[r²SCAN+rVV10] bare, distorted (100) surface of cubic TaN, surface Ta atom (bonded to H and 5 N, and to Si of the adsorbate; 0.4 Å below the adsorbate-free surface's top heavy atom) beside reacted SiH3(NiPr2) (split into C6H16NSi (on N and Ta) and H (on Ta)), coverage 0.65 per nm² (remark: the thin slab distorts; the surface is metastable, as it has a lower form; other products may be lower): r(Ta-H) = 1.78 Å, d_min(Ta–N) = 2.26 Å, longest Ta–N bond length = 2.47 Å, bond length between surface Ta and adsorbate Si = 2.87 Å